DFT results

compound; symmetry; system; method; IP [eV]
alpha-Ga2O3; R-3c, rhombohedral; (0001) face, film 6.7 angstroms in thickness; BLYP; 6.95